Computed values

[rev-vdW-DF2] Al(C2H5)Cl(ads) → AlCl(ads) + C2H5(ads) on η2-phase CuAl(001), Al/Cu-terminated, Miller indices referred to axes b < c < a: breaking Al-C bond distance at the TS = 3.05 Å, ν‡ (magnitude of the imaginary frequency, fixed slab) = 29 cm⁻¹, net Bader charge of the adsorbate at the transition state = -0.88 e, ΔZPE‡ (forward) = -0.03 eV
[r2SCAN meta-GGA] amorphous In-Zn oxide (In:Zn = 5:1), In atom (bonded to 6 O; to 5 O without the defect; 2.77 Å from the defect) at interstitial H (charge -1; as a hydroxyl; nearest metals Zn at 2.6 Å, In at 2.6 Å, In at 2.7 Å, In at 2.8 Å and In at 2.8 Å) (remark: such values missed their lab check, which had only other elements; a learned potential made the glass; it may ionize in a larger cell; metals trap two of the electrons, and in HSE06 such forms are almost never as stable as charge +1; includes a lasting rearrangement of the glass): nuclear quadrupole interaction constant C_Q(¹¹⁵In) = 207 MHz, EFG asymmetry parameter η = 0.10
[a mean-field microkinetic model on optB88-vdW//rev-vdW-DF2 (worse than guessing on published processes)] Ir thermal ALD process IrH(CO)4/1,3-cyclohexadiene on Ir(111), doses: 10 Pa for 2 s then 100 Pa for 10 s, with 5 s purges, chd: 1,3-cyclohexadiene (remark: this model missed its lab check; the model has no sink for the precursor's carbon, so any that stays limits growth; unlimited, CVD-like growth from an endless supply of gas): net number of Ir atoms deposited per unit area per cycle at 100 °C = 6.7 atoms/nm²
[harmonic transition-state theory on RPBE//rev-vdW-DF2] reaction Co(EtCp)2* → Co(EtCp)* + (EtCp)* on Si-terminated CoSi2(111) precovered with 4.7 I per nm², 1.49 nm² cell (remark: DFT didn't follow the whole path; may be too fast, as any rise to the separated fragments isn't counted): log10 of the reactive sticking probability at 300 °C, assuming no blocking by the layer = -31.4
[r2SCAN meta-GGA] BAs (F-43m), in compression along [111], other stresses relaxed: lateral strain ε_lat normal to the plane containing the load axis and [1-10] at 23.1% longitudinal compressive strain = 5.7 %, lateral strain ε_lat normal to the plane containing the load axis and [1-10] at 23.6% longitudinal compressive strain = 6.1 %, lateral strain ε_lat normal to the plane containing the load axis and [1-10] at 24% longitudinal compressive strain = 6.5 %, lateral strain ε_lat normal to the plane containing the load axis and [1-10] at 24.5% longitudinal compressive strain = 6.9 %, lateral strain ε_lat normal to the plane containing the load axis and [1-10] at 25% longitudinal compressive strain = 7.4 %, lateral strain ε_lat normal to the plane containing the load axis and [1-10] at 26% longitudinal compressive strain = 9.0 %
[r2SCAN+rVV10] a bilayer of GaSe-type Ga2SeTe (Te-Ga-Ga-Se from the bottom) on ZrSe2 midway between AbC AccA and AbC BaaB stacking, sites lettered from the bottom, anions in capitals, strained to a common lattice (remark: not checked against measurements; rough, as the gap is nearly or fully closed): energy relative to AbC AccA stacking = 23.86 meV per unit cell, interlayer spacing d (between the facing atomic planes) = 3.463 Å, change in electrostatic potential from the bottom vacuum to the top vacuum = -235.4 mV
[r2SCAN meta-GGA] 4H-SiC, magnesium incorporated on the silicon sublattice neighboring a silicon vacancy, on the hexagonal site of Si and the quasi-cubic site of Si, net spin 2 μB at charge -2 and 3 μB at charge -3 (remark: the same atoms are lower as another defect; the spin is unsure; may be a broken-symmetry spin state; the pair isn't bound at some charges): configuration coordinate displacement ΔQ for the -2/-3 transition = 0.61 amu^½ Å, maximum atomic displacement between charge states -2 and -3 = 0.05 Å
[r2SCAN meta-GGA] amorphous multicomponent oxide with In, Ga and Zn cations in a mole ratio of 2:3:1, O atom (bonded to 1 In, 1 Ga and 1 Zn at 1.88 to 2.12 Å), defect-free, quenched sample 3 (remark: such values missed their lab check; a learned potential made the glass): C_Q(¹⁷O) = -3.60 MHz, EFG asymmetry parameter η = 0.85
[r2SCAN meta-GGA] amorphous multicomponent oxide with In, Ga and Zn cations in a mole ratio of 3:2:1, Zn atom (bonded to 5 O; to 4 O without the defect; 2.27 Å from the defect) at interstitial H (charge +1; as a hydroxyl; nearest metals Zn at 2.3 Å, Ga at 2.4 Å, In at 2.6 Å, Ga at 3.0 Å and In at 3.0 Å) (remark: not checked against measurements; a learned potential made the glass; without the cell's charged background, about 0.2 eV higher per unit of positive charge; with the core hole its sign may differ): initial-state Zn 1s core-level binding energy shift relative to the Zn average in the defect-free film = 0.05 eV, initial-state chemical shift of the Zn 1s XPS binding energy from the same atom's defect-free value = 0.20 eV
[PBEsol on r2SCAN geometries] Ni3Si (Pm-3m), dissolved Mn, rich limits set by the pure elements or spontaneous vacancies, ignoring other compounds (remark: not checked against measurements): activation energy for interstitial diffusion at equilibrium under Ni-rich conditions, referenced to the most stable site = 4.62 eV, activation energy for interstitial diffusion at equilibrium under Si-rich conditions, referenced to the most stable site = 4.88 eV
[LC-ωPBE-D3(BJ)/SMD//B3LYP-D4] Mo–O bond cleavage in MoO2(OH)-OMoO2OH (a cluster model of MoO3) by HF together with H3O⁺ in aqueous solution, 3 further explicit waters, etchant at 1 mol/L, its parts already together, a path on which the metal first binds the new group (remark: this method missed its lab check; includes the metal's uptake of water; the metal may hold too few waters; forms with a further bridge, which can be much lower, were left out): Gibbs energy change ΔG for forming the prereaction complex from the separated reactants at 25 °C = 21.1 kJ mol⁻¹, ΔG of TS1 for Mo-F bond formation at 25 °C with respect to the separate reactants = 20.5 kJ mol⁻¹, relative Gibbs energy of intermediate 1 (bond intact, new group other than H2O on the metal center, 25 °C, separated reactants = 0) = -16.1 kJ mol⁻¹, G_rel of intermediate 2 after coordination of a new non-water ligand to the metal and before bond cleavage (25 °C, reference: separated reactants) = 6.1 kJ mol⁻¹, relative Gibbs energy of the post-reaction complex (25 °C, separated reactants as zero) = -0.9 kJ mol⁻¹
[r2SCAN meta-GGA] InP (P63mc), wurtzite structure, in tension along [0001], other stresses relaxed: E_strain at tensile strain ε = 15% = 176.7 meV atom⁻¹, E_strain at tensile strain ε = 16% = 197.2 meV atom⁻¹, E_strain at tensile strain ε = 17.5% = 225.4 meV atom⁻¹, E_strain at tensile strain ε = 20% = 271.8 meV atom⁻¹
[HSE06 hybrid DFT] O-vacancy defect with SH added, near the a-SiO2/a-InGaZnO4 heterointerface, 1.3 Å into the amorphous InGaZnO4 from interface 1 (remark: one site in one model; the passivant doesn't stay bonded at the defect; this method missed its lab check): Fermi contact coupling of 33S at the atom carrying the most spin, charge state +4 = 30.8 MHz
[DD-RSH-CAM] tetragonal BaTiO3, potassium incorporated on the titanium sublattice (remark: the perfect host is probably unstable at 0 K): most positive stable charge state = 1 e, lowest stable charge state = -3 e
[HSE06 on r2SCAN+rVV10 geometries] hexagonal wurtzite Al0.75Sc0.25N with 2.08% anion-site As doping, stress-free, one quasi-random Al36Sc12N47As cell, uniform polarization reversal through the layered hexagonal structure: theoretical band-gap energy (at the transition state) = 2.58 eV
[r2SCAN meta-GGA] amorphous In-Ga oxide (In:Ga = 1:2), O atom (bonded to 3 In; 3.40 Å from the defect) at an O vacancy (charge 0; the missing O was bonded to 1 In and 2 Ga; nearest metals Ga at 1.5 Å, In at 1.5 Å, Ga at 2.5 Å, Ga at 3.3 Å and In at 3.4 Å) (remark: not checked against measurements; a learned potential made the glass; with the core hole its sign may differ): initial-state O 1s core-level binding energy shift relative to the O average in the defect-free film = -0.75 eV, initial-state chemical shift of the O 1s XPS binding energy from the same atom's defect-free value = -0.23 eV
[r2SCAN meta-GGA] amorphous Ga-Zn oxide (Ga:Zn = 1:1), O atom (bonded to 2 Ga and 1 Zn; 2.74 Å from the defect) at an O vacancy (charge +2; the missing O was bonded to 2 Ga and 1 Zn; nearest metals Ga at 2.7 Å, Ga at 3.2 Å, Ga at 3.3 Å, Zn at 3.4 Å and Ga at 3.5 Å) (remark: such values missed their lab check; a learned potential made the glass; includes a lasting rearrangement of the glass): C_Q(¹⁷O) = 4.83 MHz, EFG asymmetry parameter η = 0.47
[HSE06 hybrid DFT] AlN, lithium incorporated on the aluminum sublattice neighboring sulfur incorporated on the nitrogen sublattice, charge 0, spin 1/2, about Cs symmetry, nucleus: N with 3 Al at 1.89 to 1.90 Å and 1 Li at 2.21 Å, with the most spin: ¹⁴N isotropic hyperfine coupling constant = 21.5 MHz, nitrogen-14 anisotropic hyperfine parameter (A∥ − a)/2 = 35.2 MHz, ¹⁴N quadrupole coupling constant e²qQ/h = 5.39 MHz, EFG asymmetry parameter η = 0.01, atomic spin population (Voronoi partitioning) = 0.743 electrons, Ns↑ − Ns↓ in the atom's PAW sphere = 0.017 electrons
[r2SCAN meta-GGA] TiTaN2 (I41/amd), interstitial sodium diffusion, an ordered alloy: Q_Bader(Na), lowest-energy state = 0.82 e, Na magnetic moment in the lowest-energy configuration = 0 μ_B, relaxation volume in the lowest-energy state = 24.0 Å^3, nearest sodium-nitrogen separation in the lowest-energy state = 2.22 Å
[r2SCAN+rVV10] amorphous WO3, reaction W-O + H2 → W-H + H-O of one molecule with one W-O bond, at one 1.69 Å bond picked as typical, with the attacked W bonded to 5 O, and the leaving O to 1 W (remark: this method missed its lab check on reaction energies; a learned potential made the glass; its cells are open ones, with large voids; the search is unsure in glasses with a metal; reducing the cations instead may be far more favourable; the attacked bond doesn't fully break): Gibbs energy of reaction ΔrG (25 °C, all partial pressures 1 bar) = 1.45 eV, Gibbs energy of reaction ΔrG (400 °C, all partial pressures 1 bar) = 1.93 eV, Gibbs energy of reaction ΔrG (900 °C, all partial pressures 1 bar) = 2.57 eV
[r2SCAN meta-GGA] surface obtained by adding 8.9 F atoms per nm² to bare Al(110), recoil ejection of AlF from the surface, kick along the outward normal to the group AlF as a whole, which has 4 Al-F and 1 Al-Al bonds to the surface and whose Al lies 1.43 Å below the highest atom, 0.90 nm² cell at 0 K: avg. Bader charge (bonded F neighbors, pre-kick) = -0.90 e
[r2SCAN-D4/SMD//B3LYP-D4] wet-etch step in which aqueous HF2⁻ breaks the Si-H bond in silicon native oxide (modeled as the cluster Si(OSiH3)(SiH3)2-H), 3 further explicit waters, etchant at 1 mol/L, associative path (remark: this method missed its lab check; the change with temperature is unreliable): log10(k_Eyring/s⁻¹) per bond at 80 °C with 1 mol/L etchant = 3.5
[r2SCAN+rVV10] bilayer of WSiGeN4 (N-Ge-N-W-N-Si-N from the bottom) on MoSi2N4 in AbBcBbA BaAcAaB stacking, sites lettered from the bottom, anions in capitals, strained to a common lattice (remark: not checked against measurements): valence-band maximum (VBM) at Γ vs. vacuum above the slab = -4.746 eV, fraction of the VBM state localized on layer 1 from the bottom = 96 %, fraction of the VBM state localized on layer 2 from the bottom = 4 %, conduction band edge at K with respect to the vacuum level above the slab = -3.092 eV, share of the CBM partial charge density in layer 1 from the bottom = 0.00 %, share of the CBM partial charge density in layer 2 from the bottom = 100 %
[HSE06 hybrid DFT] HfZrO4 (Pc), La on Zr's site next to Y on Zr's site, polar orthorhombic phase, Hf and Zr in alternate (001) planes, charge -1, spin 1/2, about C1 symmetry (remark: this charge is never the stable one): combined contribution of all hafnium atoms to the net spin magnetisation = -0.01 electrons, combined contribution of all lanthanum atoms to the net spin magnetisation = 0.03 electrons, combined contribution of all oxygen atoms to the net spin magnetisation = 0.99 electrons, combined contribution of all yttrium atoms to the net spin magnetisation = -0.01 electrons, combined contribution of all zirconium atoms to the net spin magnetisation = -0.01 electrons